Crystal, Space group, System, Method, Remark, Result, expt.
Al2BaO6Ti, P4/mmm, on the lattice of BaAl2HfO6, TASK, -, hole mass (harmonic mean over directions) 1.980 m_e, -
GaInMgO6Si, R3, -, DFT-HSE06, -, formation energy -2.30 eV per atom, -
Ge2SeTe, -, sheet, DFT-PBEsol, doubtful, electron affinity 3.61 eV, -
Al5NbTi6, Cmmm, +0.8% biaxial strain in the (010) plane, DFT-HSE06, -, volume 16.3 Å³ per atom, -
Mn3CdO4, Pmmm, on the lattice of Mg3CdO4, MVS, -, density of states within about 0.2 eV of the Fermi level 0.102 states/eV per atom; spin polarisation near the Fermi level 100 %; largest spin moment on one atom 4.541 μB, -
O12Rh2Y5, C2/m, at 8 GPa, PBEsol+DMFT, -, calculated band gap 0.00 eV, -
Ce2AgAuSi2, P3m1, -, PBEsol+SOC, -, magnetic moment 0.30 μB per atom, -
C11H13ClN2O, P-1, +1.5% uniaxial strain along [100], B3PW91, -, calculated smallest direct gap 4.574 eV, -
zirconium molybdate, P-3m1, +1% uniaxial strain along [1-100], rev-vdW-DF2, -, calculated smallest direct gap 3.149 eV, -
AuPbSb, F-43m, -, optB88-vdW, without LO-TO splitting, highest zone-center phonon 91 cm⁻¹, -
Pd4Ag2MgZn, P4/mmm, -, DFT-r2SCAN, -, volume 15.3 Å³ per atom, -
Cs6OSe2, P-3m1, -, DFT (LDA), -, hole mass (harmonic mean over directions) 1.022 m_e, -
Cu2InSn, Amm2, -, DFT (LDA), -, density of states within about 0.2 eV of the Fermi level 0.305 states/eV per atom; mean Fermi velocity 11.55 10⁵ m/s, -
H8HfSr2, C2/m, -, optB88-vdW, doubtful: it includes the strain energy of another functional's geometry, formation energy -0.42 eV per atom, -
silver antimony telluride, Amm2, -, sX-LDA, -, density of states within about 0.2 eV of the Fermi level 0.297 states/eV per atom; mean Fermi velocity 6.545 10⁵ m/s, -
Au3CoIn4, P-3m1, -, DFT-r2SCAN, -, density 10.98 g/cm³; mean distance to the nearest neighbour 2.677 Å; lattice constant a 4.250 Å; lattice constant c 10.72 Å; mean distance from the In site to its first shell of neighbours 2.882 Å, -
OsPt3Si4Y2, P-4m2, -, DFT-HSE06, -, density of states within about 0.2 eV of the Fermi level 0.241 states/eV per atom; shear modulus (Hill average) 83.32 GPa; Young's modulus (Hill average) 216.9 GPa; elastic constant C11 297.6 GPa; elastic constant C12 117.7 GPa; elastic constant C13 134.6 GPa, -
LaAg2Pb2, I4/mmm, -, DFT-HSE06, -, density of states within about 0.2 eV of the Fermi level 0.215 states/eV per atom, -
Hf3O18Y4Zr3, Cm, at 5 GPa, MS2, doubtful, hole mass (harmonic mean over directions) 1.297 m_e, -
FeRh4Si2, R-3m, -, DFT-PBEsol, -, formation energy -0.61 eV per atom, -
Cs2SrS2O8, R-3m, -, SevenNet-l3i5 (machine-learned potential), -, elastic constant C11 42.86 GPa; elastic constant C12 36.38 GPa; elastic constant C13 12.73 GPa; elastic constant C33 28.90 GPa; elastic constant C44 15.14 GPa, -
Mg2N4SiTi, Pmc2_1, -, TM, -, formation energy -1.24 eV per atom, -
Ru4Cu5Al3, P3m1, -, r2SCAN+rVV10, doubtful: it includes the strain energy of another functional's geometry, formation energy -0.12 eV per atom, -
Ca2Ni6SnC, R-3m, -, MACE-MPA-0 (machine-learned potential), -, elastic constant C44 54.63 GPa; Poisson's ratio (Hill average) 0.295; longitudinal speed of sound in a polycrystal 5.016 km/s; transverse speed of sound in a polycrystal 2.705 km/s; elastic Debye temperature 362.1 K, -
Br5ClCs2Zr, I4mm, -, DFT-r2SCAN, -, calculated band gap 3.15 eV, -
Lu3IrO6, R-3, -, DFT-PBEsol, doubtful, hole mass (harmonic mean over directions) 2.352 m_e, -
vanadium diselenide, R3m, -, rev-vdW-DF2, -, density of states within about 0.2 eV of the Fermi level 0.707 states/eV per atom; spin polarisation near the Fermi level -20.47 %; largest spin moment on one atom 0.744 μB, -
L21 Co2FeSi, -, +3% uniaxial strain along [111], DFT-PBEsol, -, magnetic moment 1.31 μB per atom, "unstrained Co2FeSi (L2_1, Fm-3m): saturation moment per atom = 1.5 μB (5 K, bulk, prepared at 1000 C)"
PdS4Si, P2/m, -, PBEsol+DMFT, -, largest lasting moment of a d shell in the paramagnet 0.000 μB; largest instantaneous moment of a d shell 0.988 μB, -
Bi2LiNaSe4, P2/m, -, DFT-PBEsol, -, bulk modulus 39 GPa, -
rubidium calcium hydride, Pm-3m, "+2.4% biaxial strain in the (001) plane, other dimensions held", DFT-r2SCAN, doubtful, hole mass (harmonic mean over directions) 1.908 m_e, -
Mo3VS8, P-6m2, at 3 GPa, r2SCAN+rVV10, -, density of states within about 0.4 eV of the Fermi level 0.106 states/eV per atom; spin polarisation near the Fermi level -49.41 %; largest spin moment on one atom 0.927 μB, -